amorphous SiO₂ with a surface OH concentration of 4.1 × 10¹⁴ cm⁻², etch step (*O)2SiF2 + ClF3(g) → (*O)SiF3 + *OClF2 (ClF3 breaking the Si-O back bond; once the site has reacted with 1 HF), Si site with initial bond lengths Si-F 1.57, 1.58 Å and Si-O 1.60, 1.61 Å, breaking the 1.61 Å bond, 1.45 nm² cell by rev-vdW-DF2//r2SCAN+rVV10 (remark: not checked against measurements; one patch of a glass that a learned potential made; one site of one small amorphous model; the surface is metastable, as it has a lower form) → adsorption energy E_ads before reaction (negative = exothermic) -0.69 eV, reaction energy from separated reactants to product -0.70 eV, reaction energy at the most favourable site found (product relative to separated reactants) -1.01 eV